Computed values

compound & space group & system & functional & remark & result & expt. \\
\hline
MoGeSi & I4mm, tetragonal & gallium dopant on a silicon site, 1 in every 9 substituted & DFT (r2SCAN) & doubtful & average DOS within approximately ±0.4 eV of the Fermi level 0.180 states/eV per atom & - \\
AlN & Fm-3m & - & GW (G₀W₀@PBEsol) & - & computed band gap E$_g$ 6.35 eV & AlN (wurtzite, P63mc): band gap = 6.0 eV (300 K) \\
cadmium zinc selenide (CdZn$_2$Se$_3$) & P3m1, trigonal & (11$\bar{2}$0) surface plane, d$_{slab}$ = 8.3 Å & DFT-PBE & - & computed lowest direct band-gap energy E$_{dir}$ 1.611 eV & - \\
scandium aluminum nitride (Sc$_2$AlN$_3$) & I4/mmm, tetragonal & - & r2SCANh & - & computed band gap E$_g$ 1.33 eV & - \\
ordered Si$_{0.5}$Ge$_{0.25}$Sn$_{0.25}$ & P$\bar{4}$m2, tetragonal & neutral silicon-on-germanium antisite defect, 32-atom supercell & r2SCAN+rVV10 & - & computed largest spacing between adjacent energy levels near the Fermi level 0.304 eV; computed electronic gap between occupied and empty levels 0.304 eV & - \\
B2 CsCl (110) & - & d$_{slab}$ = 5.6 Å & PET-OMAD-S (machine-learned potential) & - & surface energy 0.15 J m⁻² & - \\
MgF2 & Pa-3 & Cu substituting for Mg, 25% Cu & DFT-PBEsol & - & total spin magnetic moment of the cell 1 μ_B; largest on-site spin moment 0.730 μ_B & - \\
NaMgF3 & Pnma & - & PBE0@PBE & - & computed lowest direct band-gap energy E$_{dir}$ 9.964 eV & - \\